Calculated properties

## Ga<sub>2</sub>InN<sub>3</sub> (space group I-4m2, #119)
TASK results
directional harmonic mean hole mass ⟨1/m<sub>h</sub>*⟩⁻¹: 0.332 m₀

## ScInN<sub>2</sub> (space group R-3m, #166)
r²SCAN results
directional harmonic mean hole mass ⟨1/m<sub>h</sub>*⟩⁻¹: 0.423 m₀